Calculated properties

Formula  Symmetry  Case  Functional  Remark  Electron band mass [mₑ]
InGa3Se3S  P3m1  pressure: 3 GPa  PBE+D3(BJ)  -  0.11
ZrO2  Pca21  ε_biax = +1% in the (001) plane  DFT (PBEsol)  doubtful  1.89
HgAl2S4  I-4  pressure: 2 GPa  DFT (PBEsol)  -  0.25
In3AlN4  P3m1  -  DFT (PBEsol)  doubtful: the gap is so narrow that the bands may be inverted  0.04
La4HfZr2O12  R-3  +1% uniaxial deformation along [11-20]  DFT (PBE)  -  1.32
Mg2TiGeO6  R3  +1.6% uniaxial strain along [0001], other dimensions held  SCAN  -  1.49
InGa2BN4  P3m1  at 12 GPa  r2SCAN meta-GGA  -  0.23
Ge2SnN4  Pm  -  DFT (PBEsol)  -  0.19
BaPbZr2O6  Pmm2  -1.2% uniaxial deformation along [100]  DFT (PBE)  -  0.70
MnGeO3 ilmenite  -  pressure: 15 GPa  r2SCAN meta-GGA  -  0.35
CuAlTi2O6  R3  ε_biax = -1.5% in the (0001) plane  DFT (PBEsol)  doubtful  2.84
zircon-type BiVO4  -  +1.2% uniaxial deformation along [110]  DFT (PBE)  -  1.25